Q: What does r2SCAN+D3(BJ) give for monoclinic Hf1 S2 Se1 Ta1 Te5 Ti2 (Pm)?
A: The mean shortest distance from Hf to any other atom is 2.535 Å and the mean shortest distance from Ti to any other atom is 2.428 Å.